DFT results

| formula | functional | remark | result |
|---|---|---|---|
| film of cubic GeTe(100) on rhombohedral SrNiF6(11-20) | r²SCAN+rVV10 | - | interface separation energy 1.21 J/m^2; shortest nearest-neighbour distance across the interface 1.81 angstrom; dipole potential step across the interface -2.83 eV |
| film of cubic SrN2O6(110) on tetragonal CdZnTe2(100) [zincblende (110)] | r²SCAN+rVV10 | - | interface separation energy 0.307 J/m^2; shortest nearest-neighbour distance across the interface 2.39 angstrom; dipole potential step across the interface -0.0760 eV |
| film of MAX-phase Zr2InN(0001) on fcc Rh(111) | r²SCAN+rVV10 | - | interface separation energy 5.91 J/m^2; shortest nearest-neighbour distance across the interface 2.49 angstrom; contact potential -0.677 eV |
| film of cubic NbC(100) on tetragonal Y2BiO2(101), fit 3 | r²SCAN+rVV10 | - | interface separation energy 0.925 J/m^2; shortest nearest-neighbour distance across the interface 2.15 angstrom; contact potential 1.52 eV |
| film of cubic NbN(100) on orthorhombic Sr2Ge(100) | r²SCAN+rVV10 | this method failed a lab check: work of separation | interface separation energy 0.816 J/m^2 |
| Fd-3m LaRh2(111) on P-3m1 Ge2As2Te5(0001) | r²SCAN+rVV10 | this method failed a lab check: work of separation | interface separation energy 1.67 J/m^2 |
| film of orthorhombic InGaN2(010) [wurtzite (10-10)] on rock-salt CdO(100) | r²SCAN+rVV10 | - | interface separation energy 1.46 J/m^2; shortest nearest-neighbour distance across the interface 2.20 angstrom; dipole potential step across the interface 1.09 eV |
| R-3m KNdTe2(0001) on R3m InSe(0001) | r²SCAN+rVV10 | - | interface separation energy 0.201 J/m^2; shortest nearest-neighbour distance across the interface 3.18 angstrom; dipole potential step across the interface -1.67 eV |
| P-43n Ag3PO4(100) on Fd-3m Si(100) | r²SCAN+rVV10 | - | interface separation energy 2.59 J/m^2; shortest nearest-neighbour distance across the interface 1.69 angstrom; dipole potential step across the interface 0.0895 eV |
| film of cubic LuMg(111) on monoclinic La2Si2O7(001), fit 2 | r²SCAN+rVV10 | this method failed a lab check: work of separation | interface separation energy 2.04 J/m^2 |
| film of cubic HfW2(111) on α-Ta(110), fit 3 | r²SCAN+rVV10 | - | interface separation energy 6.19 J/m^2; shortest nearest-neighbour distance across the interface 2.59 angstrom; contact potential 0.0391 eV |
| film of orthorhombic BeSiN2(010) on tetragonal AgYTe2(100) | r²SCAN+rVV10 | - | interface separation energy 0.615 J/m^2; shortest nearest-neighbour distance across the interface 2.41 angstrom; dipole potential step across the interface -0.678 eV |
| film of α-BaCu2S2(101) on InSe(0001) (P-6m2) | r²SCAN+rVV10 | - | interface separation energy 0.347 J/m^2; shortest nearest-neighbour distance across the interface 2.36 angstrom |
| film of body-centered tetragonal In(110) on tetragonal TaTe4(100) | r²SCAN+rVV10 | - | interface separation energy 0.700 J/m^2; shortest nearest-neighbour distance across the interface 2.96 angstrom; contact potential -0.755 eV |
| P-4m2 CdZnTe2(100) [zincblende (110)] on Pm-3m Sr3BiN(110) | r²SCAN+rVV10 | - | interface separation energy 0.741 J/m^2; shortest nearest-neighbour distance across the interface 2.15 angstrom; dipole potential step across the interface 2.01 eV |
| film of cubic VN(100) on trigonal Ge2Sb2Te5(0001) | r²SCAN+rVV10 | this method failed a lab check: work of separation | interface separation energy 0.507 J/m^2 |